When LaAg₂GaSe₄ (I222) is calculated with HSE, the ΔHf is -0.98 eV per atom.

When Cs₂BaSiO₄ (Cmce) is calculated with r²SCAN, the net magnetic moment μ is 0.00 Bohr magnetons per atom.

We ran HSEsol on SiSBr₂ (C2/c) and found that its computed band gap is 4.43 eV.

When the (001) surface plane of KPtGa₆ (P4/mmm) is calculated with r²SCAN, the surface energy per unit area is 0.80 J/m².